Computed values

At the LAK on r2SCAN geometries level, an O atom (bonded to 2 In, 1 Ga and 1 Zn; 2.83 Å from the defect) at interstitial H (charge -1; as a hydroxyl; nearest metals Ga at 2.4 Å, In at 2.4 Å, In at 2.7 Å, Ga at 2.9 Å and In at 2.9 Å) in amorphous phase of In-Ga-Zn-O with 5:1:3 cation stoichiometry (remark: such values missed their lab check; a learned potential made the glass; the structure isn't a minimum in HSE06; metals trap two of the electrons, and in HSE06 such forms are almost never as stable as charge +1; includes a lasting rearrangement of the glass) shows a quadrupole coupling C_Q of ¹⁷O of 3.91 MHz.
According to HSE06 on r2SCAN geometries, an O atom (bonded to 1 In and 3 Zn; 3.46 Å from the defect) at an O vacancy (charge 0; the missing O was bonded to 2 In and 2 Zn; nearest metals In at 1.4 Å, Zn at 2.2 Å, Zn at 2.6 Å, Zn at 2.6 Å and In at 2.7 Å) in amorphous phase of In-Ga-Zn-O with 5:1:6 cation stoichiometry (remark: such values missed their lab check; a learned potential made the glass) has a quadrupole coupling C_Q of ¹⁷O of -1.24 MHz.